[PBEsol] rhombohedral ZnNiY2O6 (space group R-3), fixed Y2PdZnO6 cell: calculated band gap = 1.10 eV
[HSE06] cubic Cs2SiH6 (space group Fm-3m): calculated band gap = 3.41 eV